Formula  Space group  System  Method  Remark  Result
Pd7InGe2  I4/mmm  (100) slab, t_film = 4.0 Å  HSE06 hybrid DFT  -  theoretical energy band gap 0.00 eV
Rh5Sn  C2/m  -  DFT (PBEsol)  -  D(E) averaged from about 0.2 eV below to about 0.2 eV above E_F 1.352 states/eV per atom
VMo  P4/nmm  -  DFT (PBEsol)  -  lowest zone-centre optic mode frequency (negative when imaginary) 155.1 cm-1
SrCuCo2F8  Cmmm  -  HSE06 hybrid DFT  -  theoretical energy band gap 2.84 eV
ScPd6Ge2  P-62m  -  HSE06 hybrid DFT  -  D(E) averaged from about 0.4 eV below to about 0.4 eV above E_F 0.217 states/eV per atom
In2Ga2Al3N7  R3m  Al-site Si (Si_Al) (site 2 of 3), doped with 11.1% silicon  r2SCAN meta-GGA  -  theoretical width of the largest electronic gap close to E_F 0.877 eV; theoretical HOMO-LUMO gap 0.000 eV
Fe4NiAl5  P4/mmm  (110) slab, t_film = 6.1 Å  r2SCAN meta-GGA  -  theoretical energy band gap 0.00 eV
K2LiSb  Cmcm  neutral interstitial Li (Li_i), periodic cell with 32 atoms  RS-DDH  doubtful  total magnetic moment per cell 1 μ_B
Ba2TaAs3  -  (100) film, about 13 Å thick (on the ordered crystal's own axes), with Bi for the outermost As  r2SCAN meta-GGA  -  workfunction 2.61 eV
Ir4InSe8  I-4m2  neutral In on the Se site (In_Se) (3-fold site), periodic cell with 26 atoms  DFT (PBEsol)  -  D(E) averaged from about 0.4 eV below to about 0.4 eV above E_F 0.254 states/eV per atom
FeCr2Se4  C2/m  (110) slab, t_film = 10.2 Å  r2SCAN meta-GGA  doubtful: it includes the strain energy of another functional's geometry  specific surface energy 0.60 J/m^2
Mg4BC  P3m1  -  r2SCAN meta-GGA  -  elastic Debye temperature θ_D 618.8 K
Sn4PSe3  I4/mmm  -  DFT-LDA  doubtful: it includes the strain energy of another functional's geometry  formation energy from the elements -0.24 eV atom⁻¹
TiCu2Al4  R3m  -  EAM (force field)  -  second-order elastic constant C44 24.55 GPa; Poisson's ratio (Hill) 0.342; isotropic aggregate V_P 5.227 km s⁻¹; polycrystalline transverse sound velocity 2.559 km s⁻¹; elastic Debye temperature θ_D 342.0 K
SiSn  Pnnm  (110) surface, 9.8 Å film, hydrogen-capped  HSEsol  -  theoretical energy band gap 1.59 eV
MgScRhPd  -  (110) slab, approximately 11 Å thick, with Cd on the outermost Mg sites  HISS  -  workfunction 4.07 eV
GaTaO4  Cmmm  -  HSE06 hybrid DFT  -  length of lattice vector a 6.464 Å; unit-cell edge length b 6.685 Å; unit-cell parameter c 3.023 Å
V7W2Mo2  C2/m  (100) slab, t_film = 10.8 Å  r2SCAN meta-GGA  -  workfunction 3.45 eV
Ru2CuAl3  Pmma  (001) slab, t_film = 12.6 Å  DFT (PBEsol)  -  workfunction 4.80 eV
YCo2P2  P4/nmm  Zn substituting for Co (4-fold site), 1 in 16  MACE-MPA-0 (machine-learned potential)  -  ΔE_sub 1.44 eV
K2AuBr4  P4/mmm  -  r2SCAN meta-GGA  -  length of lattice vector a 7.491 Å; unit-cell parameter c 4.272 Å
epsilon-InSe  P-6m2  -  r2SCAN+D3(BJ)  -  V/N 29.6 A^3/atom
FrAgSnCl2F4  C2  -  PET-MAD-S 1.6+D3(BJ) (machine-learned potential)  -  V/N 24.9 A^3/atom
Ru20CuRh11Pt8  P3m1  -  r2SCAN meta-GGA  -  D(E) averaged from about 0.4 eV below to about 0.4 eV above E_F 1.122 states/eV per atom